Calculated properties

Formula	Space group	Functional	E_onset (direct absorption, α = 1/μm) [eV]	Calculated excess of the optical onset over the energy gap [eV]	E_onset (direct absorption, α = 10/μm) [eV]	Direct optical absorption coefficient α at λ = 589 nm [per μm]	Photovoltaic efficiency limit of a 0.5 μm film from direct optical transitions [%]
Rb3CrBr6	R-3c	r2SCAN+U+rVV10 shifted to the HSE06 gap	3.33	0.18	3.55	0.00	2.1
C6H8N4O4	Cc, monoclinic	r2SCAN+rVV10 shifted to the HSE06 gap	3.84	0.07	4.57	0.00	0.1
Nb(O2)F5	Imm2, orthorhombic	r2SCAN+rVV10 shifted to the HSE06 gap	4.62	0.33	7.66	0.00	0.0
TlFe(CO3)2	R-3, rhombohedral	r2SCAN+U shifted to the HSE06 gap	3.31	0.15	3.41	0.00	2.1
C3H12N12O2	P-1, triclinic	r2SCAN+rVV10 shifted to the HSE06 gap	4.56	0.03	4.69	0.00	0.0
ZnVO(SeO3)2	P21/c, monoclinic	r2SCAN+U shifted to the HSE06 gap	4.72	1.26	5.30	0.00	0.2
CsTlIBr	R3m	r2SCAN+rVV10 shifted to the HSE06 gap	4.11	0.25	4.66	0.00	0.1
BiCoF5	C2/c, monoclinic	r2SCAN+U shifted to the HSE06 gap	5.18	0.47	5.81	0.00	0.0
Cs2VCl3F	Immm, orthorhombic	r2SCAN+U+rVV10 shifted to the HSE06 gap	5.07	1.10	7.19	0.00	0.0
C7H14AgF3O3S4Si	P21, monoclinic	r2SCAN+rVV10 shifted to the HSE06 gap	4.71	0.00	5.26	0.00	0.0
C6H3Li2N3O7	P21, monoclinic	r2SCAN+rVV10 shifted to the HSE06 gap	4.48	0.20	5.41	0.00	0.0
Ba2NiMnClF7	P21/m, monoclinic	r2SCAN+U shifted to the HSE06 gap	4.86	0.14	5.22	0.00	0.0
C12H12CuN2O7S	P-1, triclinic	r2SCAN+rVV10 shifted to the HSE06 gap	3.60	0.10	3.92	0.00	0.7
C14H17F2NO4	P-1, triclinic	r2SCAN+rVV10 shifted to the HSE06 gap	5.27	0.02	5.75	0.00	0.0
BaMgSe2	Cmcm, orthorhombic	r2SCAN+rVV10 shifted to the HSE06 gap	3.65	0.88	4.31	0.00	1.1
LiCaLaS3	Pnma, orthorhombic	r2SCAN shifted to the HSE06 gap	3.22	0.46	3.62	0.00	3.3
MgSn3Br2Cl6	C2/m, monoclinic	r2SCAN+rVV10 shifted to the HSE06 gap	2.93	0.13	3.35	0.00	5.1
Sr2TiS8O28	P21/c, monoclinic	r2SCAN shifted to the HSE06 gap	4.29	0.75	4.52	0.00	0.1
ordered Na0.5Li0.5BaCl3	P21/c, monoclinic	r2SCAN+rVV10 shifted to the HSE06 gap	7.13	0.08	7.35	0.00	0.0
MgIn2O4 (magnesium indium oxide)	Cm, monoclinic	r2SCAN shifted to the HSE06 gap	3.27	0.36	3.99	0.00	2.3
SrIn2SnBr6	R3	r2SCAN+rVV10 shifted to the HSE06 gap	3.45	0.14	3.97	0.00	1.6
CaMnF4	I4/mcm	r2SCAN+U shifted to the HSE06 gap	7.05	1.37	7.12	0.00	0.0
C6H14O5	P21	r2SCAN+rVV10 shifted to the HSE06 gap	7.58	0.41	8.45	0.00	0.0
C12H14N2O2S	P21	r2SCAN+rVV10 shifted to the HSE06 gap	4.83	0.14	5.15	0.00	0.0